formula  space group  case  method  remark  result
NbTiN$_2$  No. 123  +2% strain along [100], no Poisson relaxation  rVV10  -  mean density of states in a window of roughly ±0.2 eV centred on E$_F$ 0.510 states/eV per atom; avg. Fermi velocity v$_F$ 7.216 10⁵ m/s; uniaxial stress σ (positive in tension) 8.197 GPa
AlZn$_2$V  No. 123  -2% biaxial strain parallel to (100)  GGA-PBEsol  -  calculated electronic band gap 0.00 eV
In$_3$SrNaP$_4$  No. 215  -  GGA-PBE  without LO-TO splitting  maximum zone-center phonon frequency (no LO-TO splitting) 346 1/cm
Ag$_3$Co  No. 187  -2% biaxial strain parallel to (0001)  EAM (force field)  -  ΔE vs. the undeformed cell 9.686 meV per atom; mean in-plane stress σ$_∥$ (positive = tensile) -5.218 GPa